Simulation summary

Formula & Symmetry & System & Functional & Remark & Result & experimental value \\
\hline
L12 Mn3Ge & Pm-3m & +2.4% uniaxial strain along [001], other dimensions held & SCAN+rVV10 & - & net magnetic moment μ 2.29 μB/atom & unstrained Mn3Ge (D0_22, I4/mmm): saturation moment per atom 0.23 μB (298 K, composition Mn3.4Ge) \\
SrCoF6 & R-3m & - & PBEsol & doubtful; without LO-TO splitting & highest-frequency Γ mode without LO–TO splitting 614 cm⁻¹ & - \\
YNiB2 & Amm2 & at 4 GPa & r²SCAN & - & lowest optical phonon frequency at Γ (imaginary shown as negative) 151.9 cm⁻¹ & - \\
ordered In0.5Al0.5Sb & P-4m2 & (001)-plane biaxial strain: -1% & mBEEF & - & calculated E_g^dir 0.866 eV & - \\
BeCu2SnTe4 & I-4 & ε_[100] = -1.6%, uniaxial & r²SCAN & - & lowest optical phonon frequency at Γ (imaginary shown as negative) 59.24 cm⁻¹ & - \\
Cd5SSe3Te & R3m & ε_[11-20] = -2.4%, uniaxial & PBEsol & - & lowest optical phonon frequency at Γ (imaginary shown as negative) 20.67 cm⁻¹ & - \\
Rb2Mg2H4ClF & I4/mmm & - & r²SCAN & - & conduction-band effective mass 0.40 m_0 & - \\
MgZn2SeTe2 & P3m1 & - & revTPSS & - & directionally averaged hole effective mass (harmonic mean) 0.289 m_0 & - \\